First-principles data

According to PBEsol ΔSCF on r²SCAN+rVV10 geometries, a C atom (in C8H13Pt; bonded to H, 2 C and Pt; one of 4 alike) of the adsorbed product of the step Pt(MeCp)Me3 → Pt(MeCp)Me2* + Me* on bare (111)-oriented rhodium surface (coverage 1.01 per nm²) (remark: its lab check passed, but had no case like this; the product may have lower forms; a charge-transfer final state, so the main line may lie higher) has a core-level C 1s binding energy (from the Fermi level, calibrated to one measured line) of 284.23 eV.
At the HSE06 ΔSCF on r²SCAN+rVV10 geometries level, a C atom (bonded to 3 H and Si; one of 3 alike) of intact adsorbed SiMe3(OEt) on OH-terminated m-ZrO2(-111) (4.5 bridging OH nm⁻²) (coverage 0.75 per nm²) (remark: its lab check passed, but had no case like this; a bond of the surface opens) shows a core-level C 1s binding energy (from the vacuum level of the adsorbate-free surface, calibrated to one measured line) of 289.58 eV.
At the HSE06 ΔSCF on r²SCAN+rVV10 geometries level, a C atom (bonded to O and 2 C, and to O of the surface) of intact adsorbed acetylacetone (enol) on hexagonal La2O3(0001) hydroxylated to 10.0 OH groups/nm² (coverage 0.83 per nm²) (remark: its lab check passed, but had no case like this; one of several forms of this termination; the surface is metastable, as it has a lower form; at best metastable, as a reacted form is lower; a bond of the surface opens; a little less sure, as it converged slowly) shows a core-level C 1s binding energy (from the vacuum level of the adsorbate-free surface, calibrated to one measured line) of 291.38 eV.
According to HSE06 ΔSCF on r²SCAN+rVV10 geometries, a C atom (in C4H12NO3Si; bonded to H, N, O and C) of the adsorbed product of the step O-SiH2(NEt2)* + O3 → O-SiH2(NEtCHMe-OOOH)* (earlier: SiH2(NEt2)2 binds at O-H and loses NEt2 as HNEt2) on α-cristobalite SiO2(101) with 4.9 single silanols per nm² (coverage 0.61 per nm²) (remark: its lab check passed, but had no case like this; the product may have lower forms) has a core-level C 1s binding energy (from the vacuum level of the adsorbate-free surface, calibrated to one measured line) of 293.22 eV.
According to HSE06 ΔSCF on r²SCAN+rVV10 geometries, a C atom (in C2H4; bonded to 2 H and C, and to Si of the surface) of reacted C2H4 (inserted into a surface Ge-Si bond) on dimerized (100) surface of Si0.5Ge0.5 with (2×1) periodicity and one chlorine atom adsorbed on each dimer atom (coverage 0.82 per nm²) (remark: one random arrangement of the alloy; other products may be lower) has a core-level C 1s binding energy (from the vacuum level of the adsorbate-free surface, calibrated to one measured line) of 289.72 eV.
At the RPBE ΔSCF on r²SCAN+rVV10 geometries level, a C atom (bonded to H, O and 2 C) of intact adsorbed iPrOH on bare (111)-oriented aluminum surface (coverage 0.91 per nm²) (remark: its lab check passed, but had no case like this; the hole is probably overscreened in this small cell) shows a core-level C 1s binding energy (from the Fermi level, calibrated to one measured line) of 287.33 eV.
At the HSE06 ΔSCF on r²SCAN+rVV10 geometries level, a C atom (in C6H18N3Sn; bonded to 3 H and N; C-N 1.48 Å; one of 2 alike) of reacted Sn(NMe2)4 (split into C6H18N3Sn (on In) and C2H6N (on P)) on pristine InP(110) (coverage 0.68 per nm²) (remark: its lab check passed, but had no case like this; other products may be lower) shows a core-level C 1s binding energy (from the vacuum level of the adsorbate-free surface, calibrated to one measured line) of 290.28 eV.
At the PBEsol ΔSCF on r²SCAN+rVV10 geometries level, a C atom (in C4H13N2OSn; bonded to 3 H and N; one of 4 alike) of the adsorbed product of the step O-Sn(NMe2)3* + H2O → O-Sn(NMe2)2(OH)* + HNMe2 (earlier: Sn(NMe2)4 binds at O-H and loses NMe2 as HNMe2) on HfO2(-111) (monoclinic, hydroxylated, 2.3 terminal OH nm⁻² + 2.3 bridging OH nm⁻²) (coverage 0.76 per nm²) (remark: its lab check passed, but had no case like this; the product may have lower forms) shows a core-level C 1s binding energy (from the vacuum level of the adsorbate-free surface, calibrated to one measured line) of 290.80 eV.